Computed values

Formula; Case; Theory; Remark; ⁶⁷Zn quadrupole coupling C_Q (eQV_zz/h) [MHz]
amorphous InGaZnO4 quenched at 3 K/ps; "Zn atom (bonded to 4 O; 3.96 Å from the defect) at an O vacancy holding one H (charge -1; as H on metal; the missing O was bonded to 3 In; nearest metals In at 1.9 Å, In at 1.9 Å, In at 2.0 Å, Zn at 2.9 Å and Ga at 3.5 Å)"; LAK on r2SCAN geometries; "such values missed their lab check; a learned potential made the glass; metals trap two of the electrons, and in HSE06 such forms are almost never as stable as charge +1; includes a lasting rearrangement of the glass"; 20.3